Ti2Al3 in I4/mmm, tetragonal; PET-OMAD-S (machine-learned potential) (remark: without LO-TO splitting); top zone-centre optical mode: 338 cm⁻¹
AgTlO2 in R-3m, rhombohedral; BLYP; DOS within ~0.2 eV of EF: 0.245 states/eV per atom; average Fermi velocity: 2.151 10⁵ m/s
CoCu in P3m1, trigonal, point defect Fe_Co (site 5 of 7), 4.76% Fe substitution; PBEsol; a: 2.472 Å; lattice parameter c: 28.78 Å; ⟨d⟩ from the doped site to its 12 NNs: 2.483 Å; lattice volume change on a per-atom basis: 0.151 %
Ta3MoSi2 in Fmm2, orthorhombic, point defect Va_Ta^0 (next to 3 Mo, 4 Si and 8 Ta), 36-site supercell, all Δμ = 0 relative to the elemental phases; PET-OMat-S (machine-learned potential); formation energy: 3.53 eV
CrWN2(11-20) surface in R3m, rhombohedral, thickness t = 8.5 Å; vdW-DF-cx (remark: not the ground state; doubtful: it includes the strain energy of another functional's geometry); specific surface energy: 2.74 J/m2
Y2PdAg(110) surface in P4/mmm, tetragonal, thickness t = 9.9 Å; HISS; workfunction: 3.13 eV
Sc3Fe2RuSi3 in Amm2, orthorhombic; r2SCAN (remark: doubtful: it relaxed to a cell whose proportions differ from the given one's by over 8%); optical reflectivity at a wavelength of 589 nm: 46.13 %; 589 nm refractive index: 3.173; imaginary refractive index (589 nm): 2.479; 193 nm refractive index: 1.788; imaginary refractive index (193 nm): 1.992
Pd3CuAu4 in Cmmm, orthorhombic; PET-OMAD-S (machine-learned potential); cell volume per atom: 15.3 Å3/atom
Ba2AgZn3Sn4 in P-4m2, tetragonal, point defect Sn_Zn^0 (4-fold site), 30-site supercell, all Δμ = 0 relative to the elemental phases; SevenNet-0 (machine-learned potential); formation energy: -0.02 eV
ordered Zn0.75Cd0.25GeN2 in P1, triclinic; PBEsol; hole effective mass mh* harmonically averaged over directions: 0.513 m₀; enthalpy of mixing ΔH_mix from the Pna21 end members ZnGeN2 and CdGeN2: 15.00 meV per atom
SrRh6As4 in P-6m2, hexagonal, point defect Si_As (9-fold site), 1 out of 12; SevenNet-0 (machine-learned potential); substitution energy: -0.96 eV
ordered In0.4Ga0.4Al0.2N in Cm, monoclinic; HSE06; enthalpy of formation: -0.44 eV atom⁻¹
Mn2IrCo2PtAl2 in P-4m2, tetragonal, point defect Ru_Co (site 1 of 2), 1 out of 8; r2SCAN; DOS within ~0.4 eV of EF: 0.436 states/eV per atom; spin polarization near the Fermi level: 39.10 %; total spin moment per cell: 35.81 μ_B; max. atomic spin moment ms: 3.496 μ_B
KRhSe2(11-20) surface in R-3m, rhombohedral, thickness t = 7.7 Å; PBEsol; specific surface energy: 0.71 J/m2
Mg3Pb5S7Se in Cm, monoclinic, point defect Cl_S (site 7 of 7), 1 out of 21; PBEsol+D3 (remark: doubtful: it includes the strain energy of another functional's geometry); substitution energy: -0.41 eV
BaTiO3(110) surface in C2/c, monoclinic, thickness t = 15.1 Å; HSE06; mean NN distance: 1.944 Å; film thickness measured between the outermost atomic centers: 14.76 Å; minimum interatomic distance: 1.711 Å
La3Au3Bi4 in I-43d, Cd substituting for Au, 1 in 12; PBEsol; theoretical widest band gap in the vicinity of the Fermi level: 0.361 eV; theoretical occupied-unoccupied gap: 0.000 eV
γ-Nb4N3 in I4/mmm, tetragonal, point defect Sc_Nb (4-fold site), 1 out of 20; r2SCAN; substitution energy: -0.73 eV
Ni3Si4 in R-3m, (11-20) surface, 9.0 Å film; LDA; workfunction: 5.09 eV
cubic perovskite BaFeO3, point defect Ga_Fe, 1 out of 7; r2SCAN; DOS within ~0.4 eV of EF: 0.198 states/eV per atom; spin polarization near the Fermi level: 3.46 %; total spin moment per cell: 23.02 μ_B; max. atomic spin moment ms: 3.146 μ_B
Ta2O5 in Cmmm, Pd substituting for Ta, 1 in 8; PBEsol; total spin moment per cell: 0.993 μ_B; max. atomic spin moment ms: 0.214 μ_B
CsVSe2 in C2/c, monoclinic; r2SCAN+D3(BJ)-ATM; max. atomic spin moment ms: 1.878 μ_B
MgRuAs in Pnma, orthorhombic, point defect As_i^0, 24-site supercell, all Δμ = 0 relative to the elemental phases; r2SCAN; formation energy: 3.00 eV
Tl2Cu2SnSe4 in Fmm2, orthorhombic, point defect Va_Se^0 (site 1 of 2), 36-site supercell, all Δμ = 0 relative to the elemental phases; PBEsol; formation energy: 0.88 eV
HfMo2Ga2, (100) film, about 10 Å thick (on the ordered crystal's own axes); BEEF-vdW; workfunction: 4.52 eV
Pd2AuCu2, (001) film, film thickness ca. 9 Å, Miller indices {110} in the underlying tetragonal lattice, Pt substitution at the outermost Pd positions; HSEsol; workfunction: 5.30 eV
AuAgIn(110) surface in I4mm, tetragonal, thickness t = 10.1 Å; r2SCAN; workfunction: 4.46 eV
YNiAl5 in P4/mmm, Hf substituting for Y, 1 in 4; TM; DOS within ~0.4 eV of EF: 0.332 states/eV per atom
Au8Al in I4/mmm, (101) surface, 3.6 Å film; LDA; workfunction: 5.36 eV
LaIrSiP in P4/nmm, tetragonal, point defect Va_P^0, 32-site supercell; PBEsol; DOS within ~0.4 eV of EF: 0.374 states/eV per atom
Co2Sb3(10-11) surface in R-3c, rhombohedral, thickness t = 7.9 Å; PET-OMat-S (machine-learned potential); specific surface energy: 0.98 J/m2
SrPb2Te3 in P-3m1, trigonal; HSE06; a: 4.655 Å; lattice parameter c: 11.43 Å